DFT results

Q: What does r2SCAN give for U₅N₆S₄ in I4/mmm (species: H2, start: crystal)?
A: The exothermicity of the H₂ uptake reaction is 0.59 eV per molecule and the H₂ uptake by weight in the first reaction step is 0.22 %.